First-principles data

compound	space group	system	functional	surface energy [J/m²]
(11-20) CGe2K2S surface	P3m1	3.5 Å film	PBE	0.03